DFT results

MnReF₆ [R3̄] | r²SCAN+U (remark: without LO-TO splitting) | highest optical phonon frequency at Γ 637 cm-1
chalcopyrite BeSnAs2 [I-42d] | HSEsol (remark: without LO-TO splitting) | highest optical phonon frequency at Γ 544 cm-1
Ca₃Fe₂Zr₂SiO₁₂ [I4₁/acd] | r²SCAN (remark: without LO-TO splitting) | highest optical phonon frequency at Γ 948 cm-1
SrAgO2 [C2/m] | HSE06 (remark: without LO-TO splitting) | highest optical phonon frequency at Γ 524 cm-1